With DFT-PBEsol, we obtain for La2MgZnN (P4/mmm) (at 4.5 GPa) a change in volume of -5.451 %. Calculations on aluminum tungsten oxide (Al2WO6) (P-31m) (at 10 GPa) with DFT-r2SCAN yield a change in volume of -3.394 %. With DFT-r2SCAN, we obtain for magnesium zinc oxide (MgZnO2) (P6_3mc) (at 3 GPa) a change in volume of -2.010 %. Calculations on barium aluminum molybdenum oxide (Ba3Al2MoO9) (P-3m1) (at 6 GPa) with DFT-HSE06 yield a change in volume of -3.566 %. With DFT-HSE06, we obtain for potassium copper phosphide (K3Cu3P2) (R-3m) (at 4 GPa) a change in volume of -10.60 %. With DFT-HSE06, we obtain for Cd5S4Se (R3m) (at 4 GPa) a change in volume of -5.910 %. With DFT-r2SCAN, we obtain for scandium silver oxide (ScAgO2) (P6_3/mmc) (at 12 GPa) a change in volume of -7.464 %. Calculations on the Sc-Ag compound Sc2Ag3 (I4/mmm) (at 7.5 GPa) with DFT-r2SCAN yield a change in volume of -6.617 %. With DFT-r2SCAN, we obtain for Ga2AlAs3 (P3m1) (at 4 GPa) a change in volume of -4.723 %. Calculations on MAX-phase V2CGe (at 3 GPa) with DFT-r2SCAN yield a change in volume of -1.465 %. Calculations on InBN2 (P-4m2) (at 1.5 GPa) with DFT-r2SCAN yield a change in volume of -0.671 %. With DFT-r2SCAN, we obtain for hexagonal CdSe (at 6 GPa) a change in volume of -8.912 %.